First-principles data

Task: estimate the HSE06 result for the strontium mercury fluoride SrHgF₄ [#63].
Answer: mass density 5.384 g/cm³, average nearest-neighbor distance ⟨d_NN⟩ 2.344 Å, lattice parameter a 4.174 Å, unit-cell edge length b 17.91 Å, c-axis lattice parameter 6.008 Å and mean distance d_avg of the 6 nearest atoms from the Hg site 2.314 Å

Q: What does r2SCAN give for intermetallic Mo₂Co₃Ag₂ [#160] (on the lattice of Ti2Co3Ag2)?
A: The average nearest-neighbor distance ⟨d_NN⟩ is 2.641 Å and the mean distance d_avg of the 12 nearest atoms from the Mo site is 2.733 Å.

Q: What does r2SCAN give for intermetallic MoRuCoAl [#47]?
A: The orbital moment m_orb of the most strongly magnetic element is 0.060 μB, the polycrystalline Poisson's ratio ν (Hill average) is 0.302, the polycrystalline longitudinal sound velocity is 6.518 km s⁻¹, the speed of sound (shear waves, polycrystal) is 3.474 km s⁻¹ and the θ_D from the mean sound velocity is 485.0 K.

Task: estimate the MACE-MPA-0+D3(BJ) (machine-learned potential) result for the strontium copper zinc antimonide Sr₂CuZn₂Sb₃ [#194] (at 1.5 GPa).
Answer: mean atomic volume 25.1 Å3/atom

Task: estimate the PET-MAD-S 1.6 (machine-learned potential) result for HfNb2MoC4 [C2/m].
Answer: mean atomic volume 11.2 Å3/atom

Q: What does rev-vdW-DF2 give for the zirconium tungsten titanium telluride Zr₂WTiTe₈ [#12] (-3% biaxial strain in the (100) plane)?
A: The mean atomic volume is 26.5 Å3/atom.

Task: estimate the PBEsol result for the cesium bismuth selenide CsBiSe₂ [#160].
Answer: lattice parameter a 4.284 Å, c-axis lattice parameter 24.96 Å, mass density 6.277 g/cm³ and average nearest-neighbor distance ⟨d_NN⟩ 3.098 Å

Q: What does rVV10 give for TiNi6Ga [P4/mmm]?
A: The theoretical energy band gap is 0.00 eV.

Q: What does SevenNet-0 (machine-learned potential) give for Sr2Cu3O5 [Cmmm] (+1.6% uniaxial strain along [100])?
A: The mean atomic volume is 13.6 Å3/atom.

Q: What does GW (G0W0 from PBE) give for La2AlInO6 [R-3] (on the lattice of La2ScAlO6)?
A: The theoretical energy band gap is 6.59 eV.

Q: What does r2SCAN give for the magnesium manganese silicide MgMnSi [#129] (+1.2% uniaxial strain along [001])?
A: The magnetic moment per atom is 0.82 μ_B/atom.

Task: estimate the HSE06 result for LuAgMo2O8 [P-3m1] (at 15 GPa).
Answer: theoretical direct gap E_g,dir 4.307 eV
Experiment gives LuAgMo2O8 (scheelite-type, I41/a) at ambient pressure a band gap of 3.08 eV.